DFT results

At the detailed balance with unit sticking on r2SCAN+rVV10//rev-vdW-DF2 level, Al(Me-amd)(C2H5)2 adsorbed on Al-terminated θ-CuAl2(001) (Me-amd: N,N'-dimethylacetamidinate) (remark: the same calculation in rev-vdW-DF2 missed its lab check on binding energies) shows a log10 of the rate constant for desorption in s⁻¹ at 200 °C of 0.8.
At the detailed balance with unit sticking on rev-vdW-DF2 level, Ni(EtCp)2 adsorbed on Al-terminated Ni2Al3(10-11) (remark: this method missed its lab check on binding energies) shows a log10 of the rate constant for desorption in s⁻¹ at 200 °C of -1.8, a log10 of the rate constant for desorption in s⁻¹ at 300 °C of 2.0 and a log10 of the rate constant for desorption in s⁻¹ at 400 °C of 4.7.
According to detailed balance with unit sticking on r2SCAN+rVV10//rev-vdW-DF2, Ru(acac)2(CO)2 adsorbed on Al/Ru-terminated RuAl(110) (acac: acetylacetonate) (remark: the same calculation in rev-vdW-DF2 missed its lab check on binding energies; the slab's lower magnetic state isn't used) has a log10 of the rate constant for desorption in s⁻¹ at 200 °C of -17.9, a log10 of the rate constant for desorption in s⁻¹ at 300 °C of -10.9 and a log10 of the rate constant for desorption in s⁻¹ at 400 °C of -6.0.